r2SCAN+rVV10 run on SrBi in P4/mmm finished: Sr-4d N(E_F) per eV per Sr atom = 0.24, Bi-6s N(E_F) per eV per Bi atom = 0.019, Bi-6p N(E_F) per eV per Bi atom = 0.71
r2SCAN run on Dy2CdGe4O12 in P-1 finished: electron effective mass m_n* (density of states) = 0.40 m_0, electron effective density of states (Nc) at 300 K = 6.4e+18 cm^-3, energy distance from the lowest conduction band to the next = 2.47 eV, valence-band hole effective mass = 3.3 m_0, valence band DOS mass = 5.7 m_0, 300 K effective density of valence-band states N_V = 3.4e+20 cm^-3
HSE06 run on RbTi2Cl6 in C2/m finished: max. abs. magnetic moment per Ti atom (within atomic spheres) = 1.18 Bohr magnetons
r2SCAN run on ScZr3Zn4 in No. 123 finished: product of resistivity and electron mean free path along the least favourable axis = 29.5 ×10⁻¹⁶ Ω m²